Simulation summary

Compound, Symmetry, Case, Functional, Remark, Result
NbNiTe5, Cmcm, -, r2SCAN+rVV10, -, calculated electronic band gap Eg with SOC included 0.00 eV
Ta12NbO33, C2, -, DFT (r2SCAN), -, magnetization M 0.02 Bohr magnetons per atom
HfTiO4, I41/a, N on O's site, r2SCAN with HSE06 band edges, further charges may be stable, N_unpaired (q = +3) 0.00; N_unpaired (q = +2) 1; N_unpaired (q = -1) 0.00
tetragonal SrTiO3, -, "interstitial As (As_{i}) diffusion, charge state +5", DFT (r2SCAN), -, Em (3D) 1.66 eV